According to PBEsol ΔSCF on r2SCAN+rVV10 geometries, a C atom (in C6H17N2OZr; bonded to 3 H and C; one of 2 alike) of the adsorbed product of the step O-Zr(NEtMe)3* + H2O → O-Zr(NEtMe)2(OH)* + HNEtMe (earlier: Zr(NEtMe)4 binds at O-H and loses NEtMe as HNEtMe) on α-cristobalite SiO$_{2}$(101) slab with single (Q3) silanols at a coverage of 4.9 nm⁻² (adsorbate coverage of 0.61 per nm²) (remark: not checked against measurements; the product may have lower forms) has a core-level C 1s binding-energy shift (relative to C bonded to 3 H and C in gaseous Zr(NEtMe)4) of -0.38 eV.
According to PBEsol ΔSCF on r2SCAN+rVV10 geometries, a C atom (in C6H5S; bonded to H and 2 C, and to Ru of the surface; C-C 1.41 to 1.44 Å, C-surface Ru 2.36 Å) of reacted PhSH (split into C6H5S (on O and Ru) and H (on Ru)) on Ru(0001) surface with a 1/4 ML p(2×2) oxygen adlayer in hcp hollow sites (adsorbate coverage of 0.99 per nm²) (remark: not checked against measurements; other products may be lower) has a core-level C 1s binding-energy shift (relative to C bonded to H and 2 C in gaseous PhSH, 1.39 and 1.40 Å from its heavy neighbours, after adding the adsorbate-free surface's work function) of -0.56 eV.